rock-salt RbBr (Fm-3m)
functional: r2SCAN+rVV10 and r2SCAN
strongest infrared line: 96 cm-1
strongest infrared line's intensity: 90.9 km/mol
total infrared intensity: 90.9 km/mol
highest polar longitudinal frequency: 130 cm-1
lab value: zone-centre LO phonon = 129 cm⁻¹

Rb4CdBr6 (R-3c)
functional: r2SCAN+rVV10 and r2SCAN
strongest infrared line: 112 cm-1
strongest infrared line's intensity: 213 km/mol
total infrared intensity: 668 km/mol
highest polar longitudinal frequency: 151 cm-1

Nb3Cl8 (P-3m1)
functional: r2SCAN+rVV10 and HSE06
strongest infrared line: 261 cm-1
strongest infrared line's intensity: 1058 km/mol
total infrared intensity: 1781 km/mol
highest polar longitudinal frequency: 401 cm-1

Ag2Mn3(P2O7)2 (P-1)
functional: r2SCAN+U and HSE06
strongest infrared line: 1054 cm-1
strongest infrared line's intensity: 2004 km/mol
total infrared intensity: 16216 km/mol
highest polar longitudinal frequency: 1215 cm-1

La2O2(SO4) (C2/c)
functional: r²SCAN
strongest infrared line: 294 cm-1
strongest infrared line's intensity: 1177 km/mol
total infrared intensity: 7200 km/mol
highest polar longitudinal frequency: 1206 cm-1

Sr2SnSe3 (C2/c)
functional: r2SCAN+rVV10 and r2SCAN
strongest infrared line: 152 cm-1
strongest infrared line's intensity: 258 km/mol
total infrared intensity: 1678 km/mol
highest polar longitudinal frequency: 198 cm-1

Ag2HfF6 (P-62m)
functional: r²SCAN
strongest infrared line: 296 cm-1
strongest infrared line's intensity: 658 km/mol
total infrared intensity: 2035 km/mol
highest polar longitudinal frequency: 475 cm-1

Sr3Mn2TiO9 (P-3m1)
functional: r2SCAN+U and HSE06
strongest infrared line: 247 cm-1
strongest infrared line's intensity: 12953 km/mol
total infrared intensity: 30429 km/mol
highest polar longitudinal frequency: 801 cm-1

Ag3NbS4 (P-43m)
functional: r2SCAN+rVV10 and r2SCAN
strongest infrared line: 386 cm-1
strongest infrared line's intensity: 553 km/mol
total infrared intensity: 588 km/mol
highest polar longitudinal frequency: 397 cm-1

ScWO4 (Cmmm)
functional: r2SCAN+U and HSE06
strongest infrared line: 316 cm-1
strongest infrared line's intensity: 2647 km/mol
total infrared intensity: 9150 km/mol
highest polar longitudinal frequency: 868 cm-1

CaH2P2O7 (C2/c)
functional: r²SCAN
strongest infrared line: 2771 cm-1
strongest infrared line's intensity: 5919 km/mol
total infrared intensity: 13173 km/mol
highest polar longitudinal frequency: 2923 cm-1

Mg4Te3S (Pmn21)
functional: r2SCAN+rVV10 and r2SCAN
strongest infrared line: 315 cm-1
strongest infrared line's intensity: 403 km/mol
total infrared intensity: 2505 km/mol
highest polar longitudinal frequency: 357 cm-1

Ag2Ti4O9 (C2/m)
functional: r²SCAN
strongest infrared line: 459 cm-1
strongest infrared line's intensity: 5345 km/mol
total infrared intensity: 20763 km/mol
highest polar longitudinal frequency: 1001 cm-1

SrMgB2O5 (P21/c)
functional: r²SCAN
strongest infrared line: 1151 cm-1
strongest infrared line's intensity: 1352 km/mol
total infrared intensity: 6541 km/mol
highest polar longitudinal frequency: 1484 cm-1

BaCaMgAsP (Cmc21)
functional: r2SCAN+rVV10 and r2SCAN
strongest infrared line: 327 cm-1
strongest infrared line's intensity: 363 km/mol
total infrared intensity: 2199 km/mol
highest polar longitudinal frequency: 360 cm-1

KNaNbOF5 (Pna21)
functional: r²SCAN
strongest infrared line: 536 cm-1
strongest infrared line's intensity: 474 km/mol
total infrared intensity: 2594 km/mol
highest polar longitudinal frequency: 959 cm-1